Computed values

Sc4S7O in Cm
functional: DFT-r2SCAN
density ρ: 3.116 g cm⁻³
average nearest-neighbor distance ⟨d_NN⟩: 2.301 Å
cell length a: 15.95 Å
cell parameter along the b axis: 3.828 Å
length of lattice vector c: 8.419 Å
angle between the a and c axes of the conventional cell: 119.4 deg

MoN5Nb4 in No. 38
functional: DFT-PBEsol
density ρ: 8.510 g cm⁻³
average nearest-neighbor distance ⟨d_NN⟩: 2.199 Å
cell length a: 2.843 Å
cell parameter along the b axis: 14.60 Å
length of lattice vector c: 5.056 Å
mean bond length between the Mo site and its 6 nearest neighbours: 2.190 Å

P2TaV in No. 164
functional: DFT-r2SCAN
density ρ: 8.376 g cm⁻³
average nearest-neighbor distance ⟨d_NN⟩: 2.432 Å
cell length a: 3.244 Å
length of lattice vector c: 6.392 Å
mean bond length between the Ta site and its 6 nearest neighbours: 2.525 Å

MnPt2 in No. 71
functional: DFT-r2SCAN
remark: not the ground state
density ρ: 16.34 g cm⁻³
average nearest-neighbor distance ⟨d_NN⟩: 2.719 Å
cell length a: 2.790 Å
cell parameter along the b axis: 3.744 Å
length of lattice vector c: 8.661 Å
mean bond length between the Mn site and its 12 nearest neighbours: 2.767 Å